Computed values

1. Ba2BiScO6 in C2/m: PBE formation energy from the elements -2.41 eV per atom
2. RuMnSi in Pnma: r2SCAN formation energy from the elements -0.53 eV per atom
3. Mn2Rb9Te4Cl5 in I4/mmm: r²SCAN+rVV10 formation energy from the elements -1.64 eV per atom
4. Mn2CuF6 in C2: r2SCAN formation energy from the elements -2.53 eV per atom
5. ZnK3RbO3 in P1: PBEsol formation energy from the elements -1.22 eV per atom
6. NiHoSe in P63/mmc: r2SCAN formation energy from the elements -1.11 eV per atom
7. Ru2BaB2 in Fddd: r2SCAN formation energy from the elements -0.25 eV per atom
8. MgSiF6 in I4/m: r2SCAN formation energy from the elements -3.60 eV per atom
9. K2LiYSb2 in P-4m2: r2SCAN formation energy from the elements -0.91 eV per atom
10. NbTaN2 in Imm2: r2SCAN formation energy from the elements -1.32 eV per atom
11. defect chalcopyrite Al2ZnTe4: r²SCAN+rVV10 formation energy from the elements -0.55 eV per atom
12. FeRh2O4(OH) in Imm2: r²SCAN+rVV10 formation energy from the elements -1.16 eV per atom